When tetragonal Zr2PdZn2 (space group P4/mbm) is calculated with r²SCAN, the color coordinate L* is 77, the a* coordinate in CIELAB color space is 1, the yellowness (b*) is 6 and the CIELAB chroma is 6.
We ran r²SCAN on monoclinic ScHf2NbC4 (space group P2/m) and found that its color coordinate L* is 73, its a* coordinate in CIELAB color space is 1, its yellowness (b*) is 3 and its CIELAB chroma is 3.
We ran r²SCAN on La3Y2NbN6 (space group C2/m) and found that its color coordinate L* is 54, its a* coordinate in CIELAB color space is -9, its yellowness (b*) is -5 and its CIELAB chroma is 10.
We ran r²SCAN on monoclinic ZnIn8Sn2 (space group C2/m) and found that its color coordinate L* is 95, its a* coordinate in CIELAB color space is 0.00, its yellowness (b*) is -1 and its CIELAB chroma is 1.
We ran r²SCAN on tetragonal Pd7SnSb2Te2 (space group I4/mmm) and found that its color coordinate L* is 87, its a* coordinate in CIELAB color space is -1, its yellowness (b*) is 8 and its CIELAB chroma is 8.
We ran r²SCAN on monoclinic V2W5Mo5 (space group C2/m) and found that its color coordinate L* is 80, its a* coordinate in CIELAB color space is 2, its yellowness (b*) is 0.00 and its CIELAB chroma is 2.
We ran r²SCAN on orthorhombic Ta4WMo3 (space group Pmmm) and found that its color coordinate L* is 76, its a* coordinate in CIELAB color space is 3, its yellowness (b*) is 1 and its CIELAB chroma is 3.
We ran r²SCAN on orthorhombic Pr3Tl5 (space group Cmcm) and found that its color coordinate L* is 79, its a* coordinate in CIELAB color space is 1, its yellowness (b*) is 0.00 and its CIELAB chroma is 1.
When rhombohedral ZnInP (space group R-3m) is calculated with r²SCAN, the color coordinate L* is 79, the a* coordinate in CIELAB color space is 0.00, the yellowness (b*) is 3 and the CIELAB chroma is 3.
We ran r²SCAN on tetragonal Nb2RhZn (space group P4/mmm) and found that its color coordinate L* is 83, its a* coordinate in CIELAB color space is 3, its yellowness (b*) is 9 and its CIELAB chroma is 9.
We ran r²SCAN on cubic YScAuZn (space group F-43m) and found that its color coordinate L* is 68, its a* coordinate in CIELAB color space is 6, its yellowness (b*) is 6 and its CIELAB chroma is 8.
When rhombohedral La3Zn2Al7 (space group R-3m) is calculated with r²SCAN, the color coordinate L* is 84, the a* coordinate in CIELAB color space is 0.00, the yellowness (b*) is 1 and the CIELAB chroma is 1.
When orthorhombic CuAl (space group Pmma) is calculated with r²SCAN, the color coordinate L* is 87, the a* coordinate in CIELAB color space is -1, the yellowness (b*) is -3 and the CIELAB chroma is 3.
We ran r²SCAN on tetragonal MgRuIn4 (space group I4/mcm) and found that its color coordinate L* is 77, its a* coordinate in CIELAB color space is -2, its yellowness (b*) is -1 and its CIELAB chroma is 2.
We ran r²SCAN+rVV10 on Bi (space group Im-3m) and found that its color coordinate L* is 91, its a* coordinate in CIELAB color space is 1, its yellowness (b*) is 5 and its CIELAB chroma is 5.
When orthorhombic Ti5Si2Sb2 (space group Cmce) is calculated with r²SCAN, the color coordinate L* is 72, the a* coordinate in CIELAB color space is 1, the yellowness (b*) is 0.00 and the CIELAB chroma is 1.